Computed values

compound & case & method & remark & calculated mean energy of the minority-spin Ge s level in the gap (above the valence band edge) [eV] & calculated bottom of the minority-spin Ge s level in the gap (above the valence band edge) [eV] & calculated top of the minority-spin Ge s level in the gap (above the valence band edge) [eV] & filling of the minority-spin Ge s level in the gap [%] & share on Ge of the minority-spin Ge s level in the gap [%] \\
\hline
Ge-doped AlN (P63mc, 2.78% of Al sites substituted, 1.3×10²¹ cm⁻³) & neutral dopants in a periodic supercell, undoped r2SCAN lattice parameters, without SOC & LAK on r²SCAN geometries & not checked against measurements & 5.16 & 4.83 & 5.29 & 0.0 & 34 \\
heavily germanium-doped InAlP$_{2}$ (P-4m2) with 12.5% aluminum-site substitution (1.4×10²¹ cm⁻³) & atomically ordered alloy, neutral dopants on a regular lattice, r2SCAN cell of the dopant-free crystal, SOC off & LAK on r²SCAN geometries & not checked against measurements & 2.24 & 2.00 & 2.36 & 1 & 28 \\